Computed values

tantalum mononitride (#187), (10-10) cleavage through a layer of substitutional Cu on Ta sites, WC-type structure, 2.95 Cu per nm² or 1 per 4 primitive surface cells, neutral cell, cleaved between planes 1.70 Å apart, N-terminated on one side and Ta-terminated on the other; PBEsol on rescaled r²SCAN geometries (remark: not checked against measurements; may be of another magnetic state; the clean faces are a reconstruction, which may need heat to form); E_seg per Cu atom (bulk → relaxed cleavage surface, negative values weaken cohesion): -0.33 eV; relaxed (W_sep − W_sep,pure)/W_sep,pure: -3.7 %; relaxed work of separation W_sep (both surfaces combined): 4.04 J/m²